Computed values

Y<sub>3</sub>InO<sub>6</sub> (R3) by MACE-MPA-0 (machine-learned potential) -> volume per atom 14.6 Å³/atom
ordered Rb<sub>0.5</sub>Na<sub>0.5</sub>SbS<sub>2</sub> (C2) by r2SCAN meta-GGA -> volume per atom 29.3 Å³/atom
Si<sub>3</sub>C (P-3m1) by HSE06 hybrid DFT -> volume per atom 14.6 Å³/atom
AlIn4P4Sb (P1) by HSE06 hybrid DFT -> volume per atom 26.1 Å³/atom
ZrWSi (Ima2) by DFT (PBEsol) -> volume per atom 16.3 Å³/atom
ZnGePAs (Cm) by r2SCAN meta-GGA -> volume per atom 21.4 Å³/atom
Pb2GeSn (R-3m) by DFT-LDA -> volume per atom 32.2 Å³/atom
CsAcTeSe (R3m), -1% uniaxial strain along [11-20] by DFT (PBEsol) -> volume per atom 40.6 Å³/atom
Ba<sub>3</sub>SiO (Imma), at 3 GPa by BEEF-vdW -> volume per atom 29.2 Å³/atom
MgScCuZn (F-43m) by WC -> volume per atom 16.1 Å³/atom
SrCd2PtPb (I4mm) by r2SCAN meta-GGA -> volume per atom 25.8 Å³/atom
HfRhPtMg (I-4m2) by vdW-DF3-opt1 -> volume per atom 16.1 Å³/atom
Fr<sub>2</sub>ZnF<sub>5</sub> (P4/mmm) by r2SCAN+SOC -> volume per atom 22.6 Å³/atom
MnAu<sub>2</sub> (Immm) by OFR2 -> volume per atom 16.2 Å³/atom
CsKRbBiF6 (R3) by DFT (PBEsol) -> volume per atom 21.5 Å³/atom
In<sub>5</sub>Ga<sub>2</sub>As<sub>7</sub> (I-4m2) by r2SCAN+D3(BJ) -> volume per atom 26.4 Å³/atom